rhombohedral Bi2 S1 Se2 (R-3m, no. 166) | HSE06 + spin-orbit coupling | conduction-band effective mass 0.10 m_e
tetragonal Ba3 O5 Sc2 Se1 (P4/mmm, no. 123) | DFT (r2SCAN) | conduction-band effective mass 0.63 m_e
orthorhombic N1 O1 U1 (Pnma, no. 62) | DFT (r2SCAN) | conduction-band effective mass 6.60 m_e
monoclinic Ba11 Cd6 Sb12 (C2/m, no. 12) | r2SCAN+rVV10 | conduction-band effective mass 0.37 m_e
orthorhombic F2 O1 Si1 (Pbcm, no. 57) | r2SCAN+rVV10 | conduction-band effective mass 0.57 m_e
monoclinic H2 Pb1 S2 (Pm, no. 6) | DFT (r2SCAN) | conduction-band effective mass 0.26 m_e
tetragonal Br1 Cl5 Hf1 Rb2 (I4mm, no. 107) | r2SCAN+rVV10 | conduction-band effective mass 1.80 m_e
orthorhombic Ce1 Cs1 Te3 Zn1 (Cmcm, no. 63) | r2SCAN+rVV10 | conduction-band effective mass 16.00 m_e
cubic Cl12 Mn3 Rb4 Sn1 (Im-3m, no. 229) | r2SCAN+U+rVV10 | conduction-band effective mass 0.77 m_e
monoclinic C4H4O2N2 (P21/c, no. 14) | r2SCAN+rVV10 | conduction-band effective mass 2.40 m_e
trigonal rubidium iron molybdate (P-3m1, no. 164) | r2SCAN+U | conduction-band effective mass 3.30 m_e
Na2CoGeO4 (Pmn21) | r2SCAN+U | conduction-band effective mass 0.43 m_e